Computed values

We ran HSE06 at r2SCAN's lattice on the F_O–F_O center in α-quartz SiO2 (#154) (charge 0, C1 symmetry, local vibrational mode: the only one, mainly a stretch of Si-F, in a phonon gap) (remark: its lab check passed, but had no case like this; the structure may be metastable in r2SCAN) and found that its harmonic wavenumber is 954 cm-1.
We ran HSE06 on r2SCAN geometries on an O atom (bonded to 3 In and 1 Zn; 3.04 Å from the defect) at an O vacancy holding one H (charge +1; as H on metal; the missing O was bonded to 2 In, 1 Ga and 1 Zn; nearest metals Ga at 1.8 Å, In at 2.2 Å, In at 2.3 Å, Zn at 2.4 Å and In at 3.6 Å) in a-InGaZnO4 obtained at a quenching rate of 270 K ps⁻¹ (remark: such values missed their lab check; a learned potential made the glass) and found that its quadrupole coupling C_Q of ¹⁷O is 3.73 MHz.